Within r2SCAN meta-GGA, LaAsTe (Pnma, orthorhombic) (biaxially strained by +3.6% in the (001) plane, cell otherwise fixed) (remark: doubtful: the gap is so narrow that the bands may be crossed or inverted) is found to have a computed band gap of 0.12 eV.
Within HSE06@PBE, Zr2As3NS12 (Pm, monoclinic) is found to have a computed band gap of 1.83 eV.
NaMnBi (P4/nmm, tetragonal) was studied in TASK, where its computed band gap equals 1.45 eV.
Within DFT (PBE), In2GaAlO6 (Cm) (+2% biaxial strain in the (001) plane) is found to have a computed band gap of 1.28 eV.